formula  symmetry  theory  electron effective mass m* [m₀]
SrZn₂Sb₂O₈  P-3, no. 147  HSE06  0.41